compound & theory & remark & result \\
\hline
cubic Si(100) covered by rhombohedral RbLaS2(10-11), fit 3 & r²SCAN+rVV10 & - & work of separation 1.09 J/m²; shortest distance across 2.15 Å; interface dipole -1.99 eV \\
monoclinic Zn$_3$Mo$_2$O$_9$(10$\bar{2}$)/rhombohedral Al$_2$O$_3$(01$\bar{1}$2) stack, fit 2 & r²SCAN+rVV10 & - & work of separation 1.16 J/m²; shortest distance across 1.85 Å; interface dipole 0.163 eV \\
hexagonal WS$_2$(0001)/rhombohedral Sb$_2$Te$_3$(0001) stack & r²SCAN+rVV10 & - & work of separation 0.266 J/m²; shortest distance across 3.54 Å; interface dipole 0.0584 eV \\
cubic SrF$_2$(110)/rhombohedral BaTiO$_3$(11$\bar{2}$0) stack, fit 2 & r²SCAN+rVV10 & - & work of separation 0.908 J/m²; shortest distance across 2.06 Å; interface dipole -1.33 eV \\
Ni(001) on ZrSiO4(101) (zircon structure) & r²SCAN+rVV10 & this method failed a lab check: a work of adhesion's change between two substrates & work of separation 1.53 J/m²; work of adhesion (at most twice the metal's surface energy) 1.53 J/m²; contact angle 118 degrees \\
F-43m AlP(110) on F-43m ZnS(110) & r²SCAN+rVV10 & - & work of separation 1.89 J/m²; shortest distance across 2.31 Å; interface dipole 0.124 eV \\
hexagonal Tm(0001)/trigonal Pr$_2$O$_3$(0001) stack, fit 2 & r²SCAN+rVV10 & this method failed a lab check: work of separation & work of separation 1.64 J/m² \\
cubic PbTe(110)/monoclinic MgWO$_4$(010) stack, fit 2 & r²SCAN+rVV10 & - & work of separation 0.339 J/m²; shortest distance across 2.91 Å; interface dipole -0.0119 eV \\